First-principles data

[r2SCAN, from the optical spectrum] B2 CoAl [Pm-3m]: free-carrier plasma frequency ω_p = 4.22 eV
[r²SCAN] FeOsSi2 [P2_1, No. 4]: net magnetization = 0.50 μB per atom